r²SCAN+rVV10 run on rutile-type TiO2 with 1 Zr substituted for Ti per 8 formula units, commensurately strained (101) thin film on MoO2, film space group P1, in the ideal rutile frame (remark: not checked against measurements; for one orientation of the dopants) finished: cell length a = 4.635 Å, lattice constant b = 4.848 Å, lattice parameter c = 2.969 Å, formula-unit volume = 33.34 Å³, max. cell-angle deviation from 90° = 1.9 deg
DFT-PBEsol run on ZrO2 with the monoclinic P21/c crystal structure, epitaxial constraint: polar phase (011), biaxial strain +3%, orientation chosen by lowest energy for this phase (remark: not checked against measurements) finished: shortest pseudocubic lattice parameter = 4.920 Å, length of the middle pseudocubic axis = 5.066 Å, longest pseudocubic lattice constant = 5.415 Å
ωB97M-V/SMD//B3LYP-D4 run on aqueous cleavage of the Si-N bond of Si(OH)2-NH in the ring Si(OH)2NH(SiH2NH)2 (a cluster model of silicon nitride) by water, microsolvated by 3 additional waters, in pure water, direct adduct-free channel (remark: this method missed its lab check; ωB97M-V's Si-N barriers are far below those from measured etch rates) finished: free energy of activation ΔG_act (25 °C, max. rise from reactants or any prior minimum) = 93.6 kJ mol⁻¹, log₁₀(k_TST/s⁻¹) per bond (pure H₂O, 25 °C) = -3.6
DFT-r2SCAN run on a-In-Ga-O (In:Ga = 1:5) containing an H_i defect, charge -1, hydroxyl configuration, O coordinated to Ga at 1.98 Å and In at 2.11 Å, second-nearest O to H at 1.7 Å (remark: a learned potential made the glass; this method's wavenumbers just missed their lab check) finished: harmonic ν(O-H) = 3303 cm⁻¹, d_O-H = 0.984 Å, q_Bader(H) = 0.61 e
transition-state theory on HSE06-D3(BJ)//r²SCAN+rVV10 run on clean (10-10) facet of wurtzite-structure ZnO, ligand transfer O* + COCl2 → O-COCl* + Cl*, which hands Cl to a top Zn atom (originally bonded to 3 O), periodic surface cell, 1.34 nm² in area (remark: not checked against measurements) finished: log10 of the kinetic constant in s⁻¹ for the adsorbed molecule passing over the barrier at 150 °C = 11.1, log10 of the kinetic constant in s⁻¹ for the adsorbed molecule passing over the barrier at 250 °C = 11.3, log10 of the kinetic constant in s⁻¹ for the adsorbed molecule passing over the barrier at 350 °C = 11.4
RPBE on r²SCAN geometries run on AlN (P63mc), recoil event initiated on the nitrogen sublattice, wurtzite, PKA bonded to 4 Al, 192-atom supercell at 0 K, launched toward a bonded neighbor about 3° off that bond axis, 3° from the direction to a bonded neighbor, 71° from the c axis, impact parameter 0.1 Å with the Al atom 1.9 Å ahead, single trajectory at a PKA energy of 39.1 eV (remark: not checked against measurements) finished: stored energy E_stored of the displacement damage after structural relaxation = 11.39 eV
ωB97M-V//ωB97X-D3(BJ) run on gaseous EtCOMe, name: 2-butanone finished: proportion of O 2p character in the vertically ionised molecular orbital = 69 %, proportion of C 2p character in the vertically ionised molecular orbital = 25 %, root-mean-square radius of the orbital emptied on vertical ionisation = 1.4 Å
r²SCAN with HSE06 band edges run on β-Si3N4 (P63/m), As incorporated on the Si sublattice (As_Si) (remark: an unsure finite-size correction; the host's gap may be too narrow; this method missed its lab check) finished: (-/3-) CTL above the VBM = 4.95 eV, (-/3-) CTL below the CBM = 0.81 eV
r²SCAN+rVV10 run on perovskite SrTiO3 with 4 Ba for Sr in 8 formula units, one quasi-random cell, (001) film clamped to the lattice of SrVO3, space group P42mc, pseudocubic axes a ≤ b (remark: not checked against measurements; for one orientation of the dopants; the cell is polar, so this may be a frozen ferroelectric's response; omits the quantum motion that keeps real SrTiO3 non-polar; includes local shifts around the defects) finished: ionic polarization P_ion (nominal charges) = 37.9 μC/cm²
rev-vdW-DF2 run on Co2(CO)8 in the solid state, molecular solid, P21/m, 4 f.u. per primitive cell finished: ρ = 2.077 g/cc, lattice parameter along the unique axis = 15.428 Å, lowest optical phonon frequency at Γ = 20 cm⁻¹
r²SCAN+rVV10 run on methylated amorphous SiO2 (a model of SiOCH), with 2.8 Si-CH3 and 1.4 OH per nm², methoxo(methyl)bis(methylcyclopentadienyl)hafnium adsorbed, 1.45 nm² cell (remark: one patch of a glass that a learned potential made; the slab may have a lower form) finished: μ_cell(after adsorption) − μ_cell(before adsorption), positive for the positive end outward = 0.18 e Å, ZPE correction to the adsorption energy = 0.07 eV, harmonic adsorption entropy at 250 °C and 1 bar = -240 J/(mol K)
PBE0-D3(BJ) on r²SCAN+rVV10 geometries run on amorphous Al2SiO5, reaction Si-O + H2O → Si-OH + H-O of one molecule with one Si-O bond, at one 1.6 Å bond picked as typical, with the attacked Si bonded to 4 O, and the leaving O to 2 Si at an angle of 137° to the bond (remark: a learned potential made the glass) finished: theoretical Γ-point band gap of the cell before the molecule is introduced = 6.47 eV, theoretical zone-center band gap of the supercell with the intact molecule next to the reaction site = 6.45 eV
rev-vdW-DF2 run on F adatom on the Mo(110) surface with an initial F areal density of 10.7 nm⁻², slab area 1.12 × 10⁻¹⁴ cm² per cell (remark: this method missed its lab check on clean surfaces; the layer rearranges into a higher form than its reference, and a lower one may exist; the layer has a lower arrangement that the search missed) finished: E_ads (negative if bound) = -4.99 eV, change in adsorption energy relative to the clean surface (positive = weaker binding) = 0.20 eV
RPBE on rescaled rev-vdW-DF2 geometries run on Si-terminated TaSi2(10-12) with one Ta atom 0.8 Å below the surface replaced by P, off-site relaxation of P (remark: the same calculation in rev-vdW-DF2 missed its lab check on pure metals; reference state: metastable, as a structure with a displaced host atom lies lower) finished: ΔE_seg (this site minus the equivalent site at 4.2 Å depth) = -2.08 eV
ωB97M-V//ωB97X-D3(BJ) run on gaseous AsH(SH), name: hydrido(sulfanyl)arsenic (remark: not checked against measurements) finished: IP_ad = 8.02 eV
r²SCAN with semicore states run on amorphous InGaZnO4, O atom (bonded to 3 In and 1 Ga at 1.83 to 2.27 Å), defect-free, quenched sample 5 (remark: such values missed their lab check; a learned potential made the glass) finished: NQCC C_Q for ¹⁷O = -2.23 MHz
ωB97M-V/SMD//B3LYP-D4 run on the aqueous cleavage of the In-P bond of In(OH)2(H2O)-PH2 (a cluster model of InP) by water, 4 further explicit waters, in pure water, hydrolysis (remark: this method missed its lab check; no saddle was found, so a constrained structure stands in for it; includes the metal's uptake of water; the metal may hold too few waters) finished: relative free energy of TS2 at 25 °C (In-P cleavage, separated reactants taken as zero) = 106.8 kJ mol⁻¹
RPBE run on MnP-type NiSi, vacancy–Ag defect pair (V_Ni–Ag_Ni), in the lowest-lying minimum on its diffusion path (remark: a rival form or path lies close; not checked against measurements) finished: relaxation volume = 4.0 Å³
ωB97M-V/SMD//B3LYP-D4 run on aqueous cleavage of the Ga-O bond of Ga(OH)2(H2O)-OSn(OH)3 (a cluster model of an oxide of In, Ga, Zn or Sn, such as IGZO or ITO) by F⁻, microsolvated by 3 extra waters, 1 mol/L etchant, metal binds the entering ligand first (remark: this method missed its lab check; the metal has fewer neighbors than in many solids, so may react far more easily than its film; the metal may hold too few waters; ωB97M-V's barriers on metals are below measured ones; forms with a further bridge, which can be much lower, were left out) finished: free energy of activation ΔG_act (25 °C, max. rise from reactants or any prior minimum) = 22.6 kJ mol⁻¹, per-bond log10 TST rate (rate in s⁻¹) for 1 M etchant at T = 25 °C = 8.8
PBEsol on HSE06 geometries run on 3C-SiC (F-43m), B on C's site, 3C polytype, charge +1, spin 1, about C3v symmetry, nucleus: C with 4 Si at 1.87 to 1.89 Å, 3.08 Å from the atom with the most spin, mean of 3 alike (remark: the ground state is unsure) finished: isotropic HFCC for ¹³C = 0.85 MHz, dipolar part of the ¹³C hyperfine interaction, (A∥ − A_iso)/2 = 1.55 MHz, integrated spin magnetization in the atom's Voronoi volume = 0.030 electrons
ωB97M-V//ωB97X-D3(BJ) run on the gas-phase dissociation Si(vinyl)Cl2⁻ → SiCl2⁻ + C2H3 (remark: not checked against measurements) finished: energy of dissociation at 0 K = 3.56 eV
r²SCAN+rVV10 run on amorphous Al2O3 network, reaction Al-O + H2 → Al-H + H-O of one molecule with one Al-O bond, one site picked for a low TS (d(Al–O) = 1.72 Å, CN(attacked Al) = 4 O, CN(leaving O) = 3 Al, ∠Al–O–Al = 127° and 148° to the bond), product (remark: a learned potential made the glass; other bonds change too; the attacked bond doesn't fully break) finished: Al···O separation of the attacked centre and the leaving atom = 1.75 Å, distance of the molecule's attacking hydrogen atom from the attacked aluminum atom = 1.78 Å, d(H_attacking–H_transferred) = 2.98 Å, interatomic distance between the departing O and the migrating H = 0.97 Å
ωB97X-D3(BJ) run on gaseous Co(tmeda), name: (tetramethylethylenediamine)cobalt (remark: a ground state's spin is unsure) finished: min. Co-N distance (centre to ligand) = 2.222 Å, maximum centre-to-ligand Co–N distance = 2.235 Å, bond angle ∠(N–Co–N) = 81 deg
r²SCAN+rVV10 run on adsorbed N2 on a fluorinated monoclinic HfO2 (-111) surface carrying 18.3 F atoms per nm², coverage 0.76 × 10¹⁴ cm⁻², molecular state (remark: not checked against measurements; the surface is metastable, as it has a lower form) finished: adsorption energy E_ads (negative = exothermic) = -0.22 eV
optB88-vdW//rev-vdW-DF2 run on adsorbed Ta(CH3O)5(NH3) on ε-TaN(10-11) (N termination) (remark: the same calculation in rev-vdW-DF2 missed its lab check) finished: E_form (ref. Ta(s), CH4(g), H2O(g), NH3(g), H2(g)) = -3.77 eV
r²SCAN+rVV10 run on bare silicon (001) surface with a 2×1 reconstruction, band of the antisymmetric Si-Cl stretch of Cl bonded to Si (one mode per cell) at the reacting site after the step SiH2Cl2(g) → SiHCl2* + H* (at the two atoms of one dimer (bare Si and bare Si)), computational cell 2.4 nm² in area (remark: the product may have lower forms) finished: harmonic wavenumber = 565 cm⁻¹
rev-vdW-DF2 run on L12 Al3Sc (Pm-3m) finished: atomic volume = 17 Å^3/atom
optB88-vdW//r²SCAN+rVV10 run on a-TiO2 (4.1 OH/nm²), tricarbonyl(trimethylenemethane)ruthenium adsorbed on a full inhibitor layer of ethanol (bound by EtOH + OH* → C2H5O* + H2O; 4.1 per nm²), less one molecule per cell,, 1.46 nm² of surface per supercell (remark: not checked against measurements; one patch of a glass that a learned potential made) finished: adsorption energy of the intact molecule, negative when bound = -0.81 eV
scalar-relativistic r²SCAN run on an isolated pair of neutral O and Sr atoms, lowest electronic state found, spin-unrestricted finished: ⟨S²⟩ at 1 Å = 0.00, ⟨S²⟩ at 1.1 Å = 0.00, ⟨S²⟩ at 1.2 Å = 0.00, ⟨S²⟩ at 1.3 Å = 0.00, ⟨S²⟩ at 1.4 Å = 0.00, ⟨S²⟩ at 1.5 Å = 0.00
rev-vdW-DF2 run on surface decomposition of SiBr2I* to SiBr2* + I* on the Si termination of tetragonal-phase WSi2(112) (remark: not checked against measurements) finished: ΔE_rxn (species adsorbed separately) = -0.51 eV
rev-vdW-DF2 run on benzene adsorbed on bare Co(0001), coverage 1.19 × 10¹⁴ cm⁻², molecular state finished: shortest adsorbate–surface C–Co distance = 2.02 Å
r²SCAN + T-matrix and Boltzmann transport run on MgO (Fm-3m), Mn incorporated on the Mg sublattice (Mn_Mg), charge state +2, 3 unpaired electrons, free-carrier scattering neglected, defect concentration 1 × 10²⁰ cm⁻³ (remark: this method missed its lab check on dopants that give free carriers; leaves out scattering by the defect's spin or reorientation) finished: mean phonon-defect scattering rate at 2 THz (mass perturbation only) = 0.17 ns⁻¹, mean phonon-defect scattering rate at 3 THz (mass perturbation only) = 1.1 ns⁻¹, mean phonon-defect scattering rate at 4 THz (mass perturbation only) = 5.6 ns⁻¹, mean phonon-defect scattering rate at 6 THz (mass perturbation only) = 110 ns⁻¹, mean phonon-defect scattering rate at 8 THz (mass perturbation only) = 43 ns⁻¹, mean phonon-defect scattering rate at 12 THz (mass perturbation only) = 17 ns⁻¹